Calculated properties

1. C interstitial near the SiO2/4H-SiC(11-20) interface, depth 0.7 Å in amorphous SiO2 measured from interface 2, bonds to 1 C and 1 O in the +2 charge state and to 1 O and 2 Si in the -2 state: HSE06 (remark: one site in one model) total spin magnetic moment (q = -1) 1 Bohr magnetons, d_min of the C atom (bond to O, q = -1) 1.339 Å, intrinsic atomic orbital (IAO) partial charge of C in charge state -1 -0.14 e, max. Hirshfeld spin per atom (C, q = -1) 0.47 Bohr magnetons
2. hydroxylated (0001) slab of wurtzite ZnO (bridging OH: 5.6 nm⁻²), surface Zn atom (bonded to 3 O, and to C of the adsorbate; 1.1 Å below the adsorbate-free surface's top heavy atom) beside intact adsorbed CO, surface coverage 0.92 nm⁻²: PBEsol ΔSCF on r²SCAN+rVV10 geometries (remark: the slab has an unscreened polarization field; the slab's own field lowers the top's lines by roughly 0.2 eV against the substrate's; its calibration, in a metal, may not carry over; a bond of the surface opens) Zn 2p3/2 BE (vs. E_vac of the adsorbate-free surface, one-point calibration to experiment) 1024.23 eV
3. unsupported orthorhombic TiO2(110) film (α-PbO2 type, Pbcn, 4 cation layers), hkl in the 4.5 × 5.5 × 4.9 Å cell setting, 3 H2O/35 Å² adsorbed on each face: r²SCAN+rVV10 (remark: this method missed its lab check) surface energy (mean of both faces, relative to the crystal and free H2O at 0 K) -0.34 J/m², mean H2O uptake energy per molecule, relative to the adsorbate-free film (negative if downhill) -1.252 eV
4. GaN(0001), with three Cl for every four top Ga atoms, etch step *GaCl2 + *N + HF(g) + HF(g) → *GaCl2-F + *N-H + HF(g), where F is shared with Ga and Ga (HF splitting its H-F bond over GaCl2 and N, with a second HF as the proton's relay), 1.05 nm² cell: rev-vdW-DF2//r²SCAN+rVV10 (remark: not checked against measurements; a higher saddle may lie on the way; other bonds change too; the polar slab has an unscreened field; the product isn't quite the equation's; the saddle covers only a later part of the step; the saddle covers only part of the step) reverse barrier from an intermediate 0.72 eV
5. Mo in Im-3m, (100) cleavage through a layer of substitutional Ir on Mo sites, Γ_Ir = 2.52 nm⁻² (1 per 4 primitive 2D cells), cell charge q = 0, cleaved between atomic planes spaced by 1.58 Å: r2SCAN (remark: r2SCAN probably overstates the clean faces' magnetism) energy per unit area to pull the two half-crystals rigidly apart by 0.25 Å 0.361 J/m², energy per unit area to pull the two half-crystals rigidly apart by 0.45 Å 1.006 J/m², energy per unit area to pull the two half-crystals rigidly apart by 0.65 Å 1.776 J/m², energy per unit area to pull the two half-crystals rigidly apart by 0.9 Å 2.757 J/m², energy per unit area to pull the two half-crystals rigidly apart by 1.4 Å 4.392 J/m², energy per unit area to pull the two half-crystals rigidly apart by 2.2 Å 5.904 J/m²
6. A-type La2O3, N-on-O substitution paired with a Hf-on-La substitution, charge 0, on the O site with 4 La at 2.37 to 2.45 Å, atom: Hf with 1 N at 1.96 Å and 3 O at 2.02 Å, part of the defect: HSE06 ΔSCF on r²SCAN geometries (remark: such values missed their lab check, which had only other elements; the frozen core may make Hf's shifts 10 to 20% too large) Hf 4f XPS chemical shift vs. Hf on the La site (q = +1) -0.71 eV
7. Ga dangling bond back-bonded to three As atoms near the Al2O3/In0.5Ga0.5As(110) interface, 1.2 Å into the In0.5Ga0.5As from interface 1, the upper (110) face of In0.5Ga0.5As against Al2O3, total charge 0, reaction: Ga• + H2O → Ga-OH + H: r2SCAN (remark: one path at one site in one model; the released atom ends up bonded, not free; a carrier stays in the bands, so the reacting atoms have another charge; only H's modes are counted; not checked against measurements) ΔZPE of the forward barrier for H -0.176 eV, ΔZPE of the forward barrier for D -0.125 eV, zero-point correction to the reverse barrier with hydrogen -0.073 eV, zero-point vibrational energy correction to the reverse activation barrier, deuterium isotope -0.052 eV, zero-point vibrational energy (ZPVE) correction to the energy of reaction, with H -0.103 eV, ZPE correction to the reaction energy (D) -0.073 eV
8. reaction Cu(hfac)(vtms)(g) + 7 (CH3)2NNH2(g) → Cu(s) + vtms(g) + 7 CH3NCH2(g) + 3 HCN(g) + 2 CO(g) + 13/2 H2(g) + 2 N2(g) + 6 HF(g), hfac: hexafluoroacetylacetonate, vtms: vinyltrimethylsilane, SiC5H12: ωB97M(2) with measured sublimation enthalpies (remark: the same calculation in ωB97M-V missed its lab check) reaction enthalpy ΔH at T = 298 K 2.45 eV
9. amorphous InGaZnO4 with 6.9 OH/nm², band of the wag of CH2 bonded to C and Zn (mixed with the rock of CH3 bonded to C; one mode per cell) at the reacting site before the step O-H* + O-ZnEt* → (O)2Zn* + C2H6 (earlier: ZnEt2 binds at O-H and loses Et as C2H6), 1.2 nm² supercell: r²SCAN+rVV10 (remark: one small patch, and a learned potential made the glass) assigned motion's contribution to the vibrational band 50 %
10. reaction Zr(CH3NCH2)(N(CH3)2)2(Cp)* → Zr(N(CH3)2)2(Cp)* + CH3NCH2* on Al-terminated D023-ZrAl3(110): optB88-vdW//rev-vdW-DF2 (remark: this method puts whole depositions too far uphill) reaction energy relative to isolated adsorbed species, without coadsorbate interactions -0.47 eV
11. Rh thermal ALD process Rh(CH2CHCH2)3/O3/H2 on Rh(100), doses: 10 Pa for 2 s then 100 Pa for 10 s then 100 Pa for 10 s, with 5 s purges: a mean-field microkinetic model on RPBE//rev-vdW-DF2 (worse than guessing on published processes) (remark: this model missed its lab check; the precursor already loosens a ligand as it lands; the model has no sink for the precursor's carbon, so any that stays limits growth; saturation is unsure, as dense layers rebuild the surface) minimum ALD-window substrate temperature (50–400 °C scanned) 75 °C
12. zinc-blende Al0.75Sc0.25N co-doped with 8.33% Be on the cation sublattice and 8.33% O on the anion sublattice, fully relaxed, single Al32Sc12Be4N44O4 SQS: r2SCAN (remark: not checked against measurements) energy relative to the wurtzite phase 98.5 meV per formula unit
13. amorphous Si3N4 with NH2 and NH surface densities of 4.3 and 4.3 nm⁻², etch step (*N)2SiF2 + HF(g) → (*N)SiF3 + *NH (HF breaking the Si-N back bond, with a neighbouring group of the surface as the proton's relay; once the site has reacted with 1 HF), cleavage of the 1.73 Å bond of the Si initially coordinated by F at 1.59 and 1.61 Å and N at 1.73 and 1.75 Å, cell area 1.16 nm²: HSE06-D3(BJ)//r²SCAN+rVV10 (remark: r2SCAN+rVV10 missed its lab check on barriers; its edge-sharing tetrahedra may be unusually reactive; one patch of a glass that a learned potential made; one site of one small amorphous model; the surface is metastable, as it has a lower form) transition-state energy relative to the separated reactants 1.39 eV, activation energy of the reverse reaction 1.49 eV
14. substitutional Ru (for Al) at the NiAl(110)‖BLG coincidence interface, substitution on the most open Al site at one solute atom per 1.04 nm², 9:20 surface-cell supercell, twisted 30°, graphene strained by 0.8% and -1.2%: r²SCAN+rVV10 (remark: not checked against measurements; an idealized interface, with no sites tried inside the graphene) segregation energy relative to a substitutional site in bulk NiAl (negative = favorable segregation) 0.22 eV
15. RuCp2 adsorbed on Si(111), with one OH on each top Si atom, coverage 0.87 × 10¹⁴ cm⁻², molecular state: ωB97M-V//r²SCAN+rVV10 (remark: not checked against measurements; an idealized termination) adsorption energy, defined as E(adsorbate/surface) − E(surface) − E(free adsorbate) -0.63 eV
16. monoclinic HfO2, Sn-on-Hf substitution paired with a C-on-O substitution, minimum-energy configuration at every charge state: HSE06 (remark: not checked against measurements) shift of the defect formation energy on -1.5% hydrostatic volume change, q = -2, Fermi level pinned at the valence band maximum 218 meV, shift of the defect formation energy on +1.5% hydrostatic volume change, q = -2, Fermi level pinned at the valence band maximum -177 meV, ΔE_form (-2% biaxial strain, (001) plane, q = -2, E_F at VBM) 331 meV, ΔE_form (+2% biaxial strain, (001) plane, q = -2, E_F at VBM) -293 meV, formation energy change ΔE_form at the VBM for defect charge -2 (uniaxial stress ∥ [100], -1% strain) 146 meV, formation energy change ΔE_form at the VBM for defect charge -2 (uniaxial stress ∥ [100], +1% strain) -140 meV
17. the reaction Mo(CO)4* → Mo(CO)3* + CO* on Mo/Si-terminated tetragonal MoSi2(110): rev-vdW-DF2 (remark: this method puts whole depositions too far uphill; a ligand is bound by another atom than usual) reaction energy relative to isolated adsorbed species, without coadsorbate interactions -0.03 eV
18. one H atom filling a single Ti vacancy 0.8 Å beneath the Si/Ti-terminated (210) facet of TiSi, axes b < c < a, H sits at the side of the vacancy, whose formation is included: BEEF-vdW on rescaled rev-vdW-DF2 geometries (remark: the same calculation in rev-vdW-DF2 missed its lab check on pure metals) defect formation energy of substitutional H at Ti site, referenced to gaseous ½ H2 and elemental solid Ti 2.74 eV, E_seg (vs. equivalent site 5.1 Å deep, negative when this site is preferred) -0.70 eV
19. MFM capacitor at 0 V (ferroelectric: Pca21 Hf0.5Zr0.5O2 (111), both electrodes: Pt (111)), 6 cation planes thick, ordered alloy, fcc Pt strained to fit the film, abrupt single-domain model, polarization counted from cubic fluorite, with 1/2 O added for each outermost cation at its top interface, polarized away from the top interface: r²SCAN+rVV10 (remark: not checked against measurements) mean out-of-plane polar shift between the cation and anion sublattices in the bulk 0.17 Å
20. CH3CH2O on ruthenium(0001) with a Me-amd precoverage of 3.1 per nm², 1.59 nm² cell, Me-amd: N,N'-dimethylacetamidinate: rev-vdW-DF2 net charge of the adsorbed species by Bader analysis -0.54 e, work function shift upon adsorption 0.01 eV, highest harmonic vibrational frequency of the adsorbate 3028 cm⁻¹
21. monoclinic Ga2O3, Ti-on-Ga substitution paired with a Li-on-Ga substitution, charge 0, spin 1/2, on the Ga site with 4 O at a mean 1.84 Å and the Ga site with 6 O at a mean 2.00 Å, about C1 symmetry, nucleus: O with 3 Ga at 1.85 to 2.00 Å, 2.51 Å from the atom with the most spin: r²SCAN on HSE06 geometries (remark: in a test radical the isotropic part was over 25% off the all-electron value) ¹⁷O Fermi contact term -38.4 MHz, ¹⁷O dipolar hyperfine coupling T (A∥ = a_iso + 2T) -27.5 MHz
22. amorphous 1:2:1 indium-gallium-zinc oxide, Ga atom (bonded to 4 O; 3.71 Å from the defect) at interstitial H (charge -1; as a hydroxyl; nearest metals In at 2.5 Å, Zn at 2.6 Å, In at 2.7 Å, In at 2.7 Å and Zn at 2.8 Å): r2SCAN (remark: such values missed their lab check; a learned potential made the glass; it may ionize in a larger cell; metals trap two of the electrons, and in HSE06 such forms are almost never as stable as charge +1; includes a lasting rearrangement of the glass) ⁷¹Ga quadrupolar coupling constant C_Q 21.4 MHz, EFG tensor asymmetry 0.38
23. O/ZrN(100) with 7.2 O atoms nm⁻² adsorbed on the originally clean surface, removal of one surface atom as NO(g), surface unit cell of 0.84 nm²: rev-vdW-DF2//r²SCAN+rVV10 (remark: not checked against measurements; a rebuilt layer, which a real surface needn't reach; an upper bound; the slab may be too thin) minimum removal energy over the sites sampled, any ligands coming from the surface 8.04 eV
24. RuAl in Pm-3m, free-standing 1.12 nm thick (111) film, 13 atomic layers, both faces Al-terminated, with 6.5 F atoms/nm² adsorbed in an ordered layer on the top face, 300 K, current along [1-21]: PBEsol on rescaled r²SCAN geometries (remark: not checked against measurements) ballistic conductance per width G/W at -0.2 eV relative to the Fermi level 12.3 G₀/nm, ballistic conductance per width G/W at -0.1 eV relative to the Fermi level 11.7 G₀/nm, ballistic conductance per width G/W at +0.1 eV relative to the Fermi level 10.2 G₀/nm, ballistic conductance per width G/W at +0.2 eV relative to the Fermi level 8.58 G₀/nm
25. amorphous In-Ga-Zn oxide (In:Ga:Zn = 2:3:1), In atom (neighbours O at 2.03, 2.11, 2.11 and 2.12 Å; nearest metal Zn at 2.85 Å; 2.0 Å from the defect) at an O vacancy (charge +2; the missing O was bonded to 2 In, 1 Ga and 1 Zn; nearest metals In at 2.0 Å, Zn at 2.0 Å, In at 2.4 Å, Ga at 2.6 Å and Ga at 3.6 Å): r²SCAN ΔSCF (remark: not checked against measurements; a learned potential made the glass; without the cell's charged background, about 0.2 eV higher per unit of positive charge) In 3d core-level binding energy shift relative to the In average in the defect-free film 0.67 eV
26. intermediate of the gas-phase oxidative addition Pt(acac)2 + CH4 → PtH(acac)2(CH3), singlet, with both the old and the new bonds; acac: acetylacetonate: ωB97M-V//ωB97X-D3(BJ) (remark: not checked against measurements) relative enthalpy ΔH at 298 K (isolated reactants taken as zero) 147.1 kJ mol⁻¹
27. zincblende GaP, O-on-P substitution paired with a Mg-on-Ga substitution, charge 0, atom: O with 1 Mg at 2.10 Å and 3 Ga at 2.13 to 2.14 Å, part of the defect: r2SCAN net Bader charge on O in the ground state -1.29 e
28. aqueous Ge(SiH3)(OH)2-SiH3 + HF reaction (Ge–Si cleavage, SiGe cluster model), explicit solvation by 2 further H2O, 1 mol dm⁻³ etchant, direct mechanism involving no adduct, as an alternative to the lowest route found: ωB97M-V/SMD//B3LYP-D4 (remark: this method missed its lab check; ωB97M-V's barriers for Ge and SiGe are far above those from measured etch rates) ΔG‡(25 °C, largest rise from reactants or any earlier minimum) 159.9 kJ mol⁻¹
29. initially bare TiN(100), after 5.6 exchanges per nm² of N for O, one impact of a neutral 25 eV Ar atom, at normal incidence, lateral offsets 1.02 Å from O at the top and 1.35 Å from Ti 0.2 Å down from the top, surface at 0 K: r²SCAN molecular dynamics (remark: one trajectory, not a mean) end-of-run kinetic energy of the non-escaping atoms at t = 258 fs 5.50 eV, potential energy change at the end of the simulation (258 fs) 9.04 eV, energy dissipated by the damping representing the surrounding solid by the end of the 258 fs run 6.37 eV
30. Fe3(CO)9Te2 crystal, crystalline molecular solid, P-1 symmetry, primitive-cell Z = 2: rev-vdW-DF2 shortest intermolecular Fe···O distance 3.76 Å
31. the gas-phase abstraction SiHCl3 + F → SiCl3 + HF: PW6B95-D3(BJ)//ωB97X-D3(BJ) 298 K reaction enthalpy -182.4 kJ mol⁻¹
32. 2H-stacked MoS2 (P63/mmc) in which osmium substitutes for 4.17% of the molybdenum atoms (impurity density 7.7×10²⁰ cm⁻³), bulk layered material, dopants in the neutral charge state, periodically repeated, pristine-host r2SCAN+rVV10 cell, C2v (mm2) point symmetry at the dopant site, without SOC: r²SCAN on r²SCAN+rVV10 geometries (remark: not checked against measurements) calculated average energy of the dopant-induced band in the gap above E_v 0.41 eV, calculated energy of the in-gap impurity band bottom with respect to the valence band edge 0.27 eV, calculated upper edge of the in-gap impurity band relative to the VBM 0.48 eV, occupancy of the in-gap impurity band 100 %, in-gap IB weight on Os 25 %, projection of the in-gap impurity band onto the atoms adjacent to Os 12 %